{"compound": "Ge", "space_group": "P63/mmc", "system": "B on Ge's site at the I3 (T2) stacking fault on (0001), charge -1, relative to its site in the bulk", "method": "PBEsol on rescaled r2SCAN geometries (VASP)", "remark": "not checked against measurements", "site energy (1.2 Å from the fault's middle, in hexagonal stacking) [eV]": -0.007, "site energy (2.1 Å from the fault's middle, in cubic stacking) [eV]": -0.054, "site energy (4.5 Å from the fault's middle, in cubic stacking) [eV]": -0.057}